Calculated properties

With r2SCAN meta-GGA, we obtain for NiCu2Al5 in Pmm2 a density of states within about 0.2 eV of the Fermi level of 0.363 states/eV per atom.

Calculations on BaPbZr2O6 in Pmm2 (+3% uniaxial strain along [001]) with DFT-LDA yield a lattice constant a of 4.083 Å, a lattice constant b of 8.160 Å, a lattice constant c of 4.283 Å, a density of 7.249 g/cm³, a shortest distance from Ba to its first shell of neighbours of 2.800 Å and a longest distance from Ba to its first shell of neighbours of 3.206 Å.

With DFT-LDA, we obtain for a sheet of GeSnS2Se2 (+2.4% uniaxial strain along a shortest lattice vector) an electron affinity of 5.94 eV.

With RPBE, we obtain for Si2As3PO14 in P1 (-1% biaxial strain in the (001) plane) a mean electron mass of 0.51 electron masses.